First-principles data

La2Y2Ge2O [I4/mmm], (100) slab, 11.3 Å slab by HISS => density of states within about 0.2 eV of the Fermi energy 0.689 states/eV per atom